Calculated properties

PBEsol predicts that Sn3CdS2Se2 in R-3m has a mean atomic volume of 24.0 Å³/atom. MACE-MPA-0 (machine-learned potential) gives the gadolinium palladium germanide GdPdGe in P-62m a mean atomic volume of 20.4 Å³/atom.